With scalar-relativistic PBE0, we obtain for an isolated pair of neutral H and C atoms (lowest electronic state found, relative to the separate atoms) (remark: not checked against measurements) an interaction energy at a separation of 0.05 Å of 1333.9 eV, an interaction energy at a separation of 0.07 Å of 867.6 eV, an interaction energy at a separation of 0.1 Å of 535.6 eV, an interaction energy at a separation of 0.125 Å of 390.4 eV, an interaction energy at a separation of 0.15 Å of 298.5 eV and an interaction energy at a separation of 0.2 Å of 190.3 eV.
Calculations on an isolated neutral Cd–Ta atom pair (zero of energy at infinitely separated atoms, lowest electronic state obtained) with scalar-relativistic LDA (remark: not checked against measurements; lacks spin-orbit coupling, which matters here) yield an interaction energy at a separation of 1.1 Å of 160.9 eV, an interaction energy at a separation of 1.2 Å of 103.7 eV, an interaction energy at a separation of 1.3 Å of 67.59 eV, an interaction energy at a separation of 1.4 Å of 44.33 eV, an interaction energy at a separation of 1.5 Å of 29.20 eV and an interaction energy at a separation of 1.6 Å of 19.28 eV.
With scalar-relativistic PBE0, we obtain for an isolated pair of neutral Co and Te atoms (lowest electronic state found, relative to the separate atoms) (remark: not checked against measurements) an interaction energy at a separation of 0.7 Å of 655.1 eV, an interaction energy at a separation of 0.8 Å of 402.0 eV, an interaction energy at a separation of 0.9 Å of 253.4 eV, an interaction energy at a separation of 1 Å of 159.2 eV, an interaction energy at a separation of 1.1 Å of 99.10 eV and an interaction energy at a separation of 1.2 Å of 62.93 eV.
Calculations on an isolated pair of neutral Na and Br atoms (lowest electronic state found, relative to the separate atoms) with scalar-relativistic LDA (remark: not checked against measurements) yield an interaction energy at a separation of 1.8 Å of -0.586 eV and an interaction energy at a separation of 2 Å of -2.823 eV.